{"formula": "a (001) superlattice of perovskite SrTiO3 and SrHfO3", "case": "3 and 1 cation planes in turn, stress-free", "xc": "DFT (PBEsol)", "remark": "not checked against measurements", "formation energy relative to 0.75 perovskite SrTiO₃ + 0.25 perovskite SrHfO₃ [meV per formula unit]": 40.8}